First-principles data

Within N12, Fe2Pt2PdMn2Ni [C2/m] is found to have a DOS within ~0.2 eV of EF of 1.150 states/eV per atom, a spin polarization near EF of -61.36 % and a max. atomic spin moment ms of 3.490 μ_B.
BaIrO2 [No. 63] (-1% equibiaxial strain in (010)) was studied in r2SCAN+SOC, where its DOS within ~0.2 eV of EF equals 0.392 states/eV per atom, its E_strain equals 1.879 meV atom⁻¹ and its average in-plane stress (tensile positive) equals -1.834 GPa.
Within r2SCAN meta-GGA, MnFe2Si [Fm-3m] (+3% biaxial strain in the (001) plane, other dimensions held) (remark: doubtful: the run may have ended in a false, metastable or unconverged electronic or spin state) is found to have a DOS within ~0.2 eV of EF of 1.009 states/eV per atom, a mean Fermi speed of 2.540 10⁵ m/s, a spin polarization near EF of -26.49 %, a max. atomic spin moment ms of 2.314 μ_B and an average in-plane stress (tensile positive) of 3.728 GPa.
Within DFT-LDA, TaPt3 [No. 139] is found to have a DOS within ~0.2 eV of EF of 0.346 states/eV per atom.
Within r2SCAN meta-GGA, CaCu2VS4 [No. 121] (at 3 GPa) is found to have a DOS within ~0.2 eV of EF of 0.369 states/eV per atom, a spin polarization near EF of 100 % and a max. atomic spin moment ms of 1.220 μ_B.
Hf3NbCN3 [No. 38] (-1% equibiaxial strain in (001)) was studied in MS-PBEl, where its DOS within ~0.2 eV of EF equals 0.284 states/eV per atom.
ordered In0.5Ga1.5NAs [No. 156] was studied in HSE06 hybrid DFT, where its DOS within ~0.2 eV of EF equals 0.048 states/eV per atom.
CaZn3In [I4mm] (+1% biaxial strain in the (100) plane) was studied in r2SCAN meta-GGA, where its DOS within ~0.2 eV of EF equals 0.401 states/eV per atom, its E_strain equals 0.949 meV atom⁻¹ and its average in-plane stress (tensile positive) equals 0.775 GPa.
IrNi6Cu [No. 123] was studied in r2SCAN meta-GGA, where its DOS within ~0.2 eV of EF equals 0.881 states/eV per atom, its spin polarization near EF equals -56.24 % and its max. atomic spin moment ms equals 0.858 μ_B.
Within OFR2, NiTlTe [No. 12] is found to have a DOS within ~0.2 eV of EF of 0.329 states/eV per atom.
Ca2TlGaN2 [No. 99] was studied in SCAN (remark: doubtful: the k-mesh, or the interpolation on it, may be too coarse), where its DOS within ~0.2 eV of EF equals 0.128 states/eV per atom.
Within r2SCAN meta-GGA, In4C3 [R-3m] (+4.5% uniaxial strain along [11-20], other dimensions held) is found to have a DOS within ~0.2 eV of EF of 0.031 states/eV per atom, an E_strain of 19.87 meV atom⁻¹ and a longitudinal stress in uniaxial tension (+) or compression (−) of 8.092 GPa.